Calculations on a Ga atom (with a share of the trapped electrons; neighbours O at 1.82, 1.85 and 1.88 Å; nearest metal In at 2.65 Å; 1.9 Å from the defect) at an O vacancy holding one H (charge -1; as H on metal; the missing O was bonded to 2 In and 1 Ga; nearest metals Ga at 1.9 Å, In at 2.0 Å, In at 2.2 Å, Zn at 3.3 Å and Zn at 3.4 Å) in amorphous InGaZnO4 with a low mass density of 4.75 g cm⁻³ with DFT-r2SCAN (remark: not checked against measurements; a learned potential made the glass; the structure isn't a minimum in HSE06; metals trap two of the electrons, and in HSE06 such forms are almost never as stable as charge +1; without the cell's charged background, about 0.2 eV higher per unit of positive charge; with the core hole its sign may differ) yield a ΔEB(Ga 1s, initial state) with respect to the pristine-film Ga average of -0.15 eV and a Ga 1s binding energy shift without final-state effects, relative to the same atom in the absence of the defect of -0.08 eV.
Calculations on the Br_Rh defect 1.8 Å below the Rh(100) surface (structural relaxation displaces bromine from the site) with r2SCAN+rVV10 on rescaled rev-vdW-DF2 geometries (remark: the same calculation in rev-vdW-DF2 missed its lab check on pure metals; metastable, as the impurity lies over 1 eV lower away from the site) yield a Br_Rh defect formation energy with chemical potentials fixed by gas-phase HBr minus ½ H2 for Br and the elemental solid for Rh of 2.52 eV and a ΔE_seg (this site minus the equivalent site at 3.7 Å depth) of -0.80 eV.
With transition-state theory on ωB97M-V//r2SCAN+rVV10, we obtain for MoF6 adsorbed on methylated amorphous SiO2 (a model of SiOCH), with 2.8 Si-CH3 and 1.4 OH per nm² (1.45 nm² cell) (remark: not checked against measurements; one patch of a glass that a learned potential made; the slab may have a lower form) an Arrhenius E_des for intact molecular desorption at 250 °C of 0.38 eV, a decadic logarithm of the molecular desorption rate constant in s⁻¹ at 150 °C of 10.9, a decadic logarithm of the molecular desorption rate constant in s⁻¹ at 250 °C of 11.8, a decadic logarithm of the molecular desorption rate constant in s⁻¹ at 350 °C of 12.4 and a decadic logarithm of the molecular desorption rate constant in s⁻¹ at 450 °C of 12.8.
With HSE06 on r2SCAN+rVV10 geometries, we obtain for an isolated slab with 7 metal-atom layers built from bulk P42/nmc HfO2 in the (110) orientation (symmetry-restricted bare slab, Miller indices for a 3.6 × 3.6 × 5.2 Å cell) (remark: not checked against measurements; keeps its phase only while its symmetry is held) a surface energy σ (mean of both faces) of 1.80 J/m², a relative energy ΔE referenced to monoclinic P21/c bulk of 571.5 meV per cation and an absolute value of the vacuum-level discontinuity across the film of 0.00 eV.
With HSE06 ΔSCF on r2SCAN+rVV10 geometries, we obtain for a C atom (bonded to 3 H and Al; one of 3 alike) of intact adsorbed AlMe3 on hydroxylated α-Al2O3(0001), with 15.3 bridging OH per nm² (coverage 0.73 per nm²) (remark: its lab check passed, but had no case like this) an EB(C 1s) (adsorbate-free surface E_vac = 0, calibrated to one experimental line) of 287.64 eV.
With DFT-HSE06, we obtain for Sb on Si's site next to interstitial C in diamond cubic Si (Fd-3m) (charge 0, spin 1/2, about Cs symmetry, nucleus: Si with 4 Si at 2.34 to 2.36 Å, 5.69 Å from the atom with the most spin, mean of 2 alike) (remark: the isotropic part lacks core polarization) an eigenvalue of A(²⁹Si) closest to zero of -12.3 MHz, a median-magnitude eigenvalue of A(²⁹Si) of -12.7 MHz and a largest-magnitude principal value of the ²⁹Si hyperfine tensor of -15.5 MHz.
Calculations on the reaction Ta(NtBu)(NMe2)3 → Ta(NtBu)(NMe2)2* + NMe2* (Ta(NtBu)(NMe2)3 = (tert-butylimido)tris(dimethylamido)tantalum) at a full inhibitor layer of aniline (bound by aniline → C6H6N* + ½ H2; 1.9 per nm²), less one molecule per cell, on bare Ru(0001) (1.57 nm² cell) with rev-vdW-DF2//r2SCAN+rVV10 (remark: not checked against measurements) yield a transition-state energy relative to the separated reactants of -1.19 eV, a ΔE‡ (from the adsorbed state) of 1.06 eV, an ETS(inhibited) − ETS(uninhibited), each at its best site of 1.72 eV and a reaction energy to the adsorbed products, relative to the separated reactants of -1.56 eV.
Calculations on an O atom (bonded to 3 In and 1 Zn at 1.96 to 2.19 Å) in amorphous In-Ga-Zn-O (In:Ga:Zn = 2:1:2) (pristine, quenched model 2) with LAK on r2SCAN geometries (remark: such values missed their lab check; a learned potential made the glass) yield a NQCC C_Q for ¹⁷O of 2.50 MHz.
With transition-state theory on ωB97M-V//r2SCAN+rVV10, we obtain for the reaction HfCl3* → HfCl2* + Cl* (further dissociation; following HfCl4 → HfCl3* + Cl*; the grafted Hf is bonded to three O of the surface) on bare wurtzite ZnO(10-10) (1.34 nm² cell) (remark: not checked against measurements) a lg(k/s⁻¹) at 100 °C of 11.8, a lg(k/s⁻¹) at 200 °C of 12.0, a lg(k/s⁻¹) at 300 °C of 12.1 and a lg(k/s⁻¹) at 400 °C of 12.2.
Calculations on SiH3Cl on the (110) surface of molybdenum with rev-vdW-DF2 (remark: this method missed its lab check; some starts fell apart, so it may be short-lived) yield an E_ads (negative if bound) of -2.51 eV and a ΔE_form with SiH4, HCl and H2 gases as the energy reference of -3.27 eV.
With B2GP-PLYP-D3(BJ)//ωB97X-D3(BJ), we obtain for the electron-attachment-induced fragmentation of vapor-phase POCl3 into PCl3⁻ and neutral O (remark: not checked against measurements) a thermochemical onset at 0 K of 3.87 eV.
Calculations on a free-standing 2.99 nm thick (111) film of Al (Fm-3m) (13 atomic layers) with PBEsol on rescaled r2SCAN geometries (remark: this method missed its lab check on elements' work functions) yield a Φ of 4.09 eV.
With r2SCAN+rVV10, we obtain for the reaction AsH3(g) → AsH2* + H* (dissociative adsorption) at the two atoms of one dimer (bare Si and bare Si) on clean Si(001)-(2×1) with one Ge atom in the nearest equivalent top-layer site not bonded to the reaction site (2.36 nm² simulation cell) an As-Si bond length of the newly formed bond in the product of 2.38 angstrom and a H-Si bond length of the newly formed bond in the product of 1.49 angstrom.